Computed values

Task: estimate the GFN1-xTB (tight binding) result for TiMo2Se6 (titanium molybdenum selenide) in P3m1 (+3.6% [1-100]/[11-20] shear strain).
Answer: density of states within about 0.2 eV of the Fermi energy 0.536 states/eV per atom, strain energy 2.795 meV/atom and shear stress 1.367 GPa

Task: estimate the PBEsol result for Ag5Zn2 intermetallic in I4/mmm.
Answer: density of states within about 0.2 eV of the Fermi energy 0.264 states/eV per atom

Task: estimate the PBEsol result for ordered GaP0.25As0.25Sb0.5 in Cm (+4.5% [001]/[010] shear strain) (remark: doubtful: the k-mesh, or the interpolation on it, may be too coarse).
Answer: density of states within about 0.2 eV of the Fermi energy 0.035 states/eV per atom

Q: What does rev-vdW-DF2 give for Zr3Rh2PdAlIn2 in Amm2?
A: The density of states within about 0.2 eV of the Fermi energy is 0.529 states/eV per atom.

Task: estimate the PBEsol result for Cr4Mg intermetallic in I4/m.
Answer: density of states within about 0.2 eV of the Fermi energy 0.852 states/eV per atom, isotropic shear modulus μ (Hill approximation) 55.89 GPa, polycrystalline Young's modulus (Hill) 152.6 GPa, single-crystal elastic constant C11 246.5 GPa, single-crystal elastic constant C12 171.0 GPa and single-crystal elastic constant C13 126.7 GPa

Task: estimate the HSE06 result for L12 PdCu3 in Pm-3m (uniaxial strain ∥ [110]: +1.5%, transverse dimensions constant) (remark: doubtful: the k-mesh, or the interpolation on it, may be too coarse).
Answer: density of states within about 0.2 eV of the Fermi energy 0.262 states/eV per atom and Fermi velocity averaged over the Fermi surface 9.931 10⁵ m/s

Task: estimate the LDA result for Cu5In2Sn2 in P-3m1 (at 0.5 GPa) (remark: doubtful: the average over energy may be far from the value at the Fermi level itself, and can even change the other way).
Answer: density of states within about 0.2 eV of the Fermi energy 0.351 states/eV per atom

Task: estimate the r2SCAN result for PbGe3 (lead germanide) in R3m.
Answer: density of states within about 0.2 eV of the Fermi energy 0.105 states/eV per atom

Q: What does HSE06 give for MnPdP (manganese palladium phosphide) in P-62m (parallel spins)?
A: The density of states within about 0.2 eV of the Fermi energy is 0.202 states/eV per atom, the spin polarization near EF is 57.25 % and the maximum atom-resolved spin moment is 3.986 μB.

Q: What does BLYP give for BaLaPt intermetallic in P4/nmm (remark: doubtful)?
A: The density of states within about 0.2 eV of the Fermi energy is 1.047 states/eV per atom.

Q: What does LDA give for Ti5Te4 (titanium telluride) in I4/m?
A: The density of states within about 0.2 eV of the Fermi energy is 0.708 states/eV per atom.

Q: What does PBEsol+SOC give for HfCrPt6 intermetallic in P4/mmm?
A: The density of states within about 0.2 eV of the Fermi energy is 0.950 states/eV per atom, the maximum atom-resolved spin moment is 2.891 μB and the maximum on-site orbital magnetic moment (absolute value) is 0.137 μB.